{"compound": "Ni₂AuAg", "space_group": "C2/m, #12", "method": "DFT (LDA)", "density of states N(E) averaged over approximately EF ± 0.2 eV [states/eV per atom]": 1.215, "Fermi-surface average of vF [10⁵ m/s]": 2.688, "spin polarization P close to the Fermi level [%]": -61.43, "maximum local spin moment [Bohr magnetons]": 0.403}
{"compound": "FeCoNi(010) slab", "space_group": "Imm2, #44", "system": "8.7-Å-thick slab", "method": "PW91", "net magnetic moment μ [Bohr magnetons per atom]": 1.7}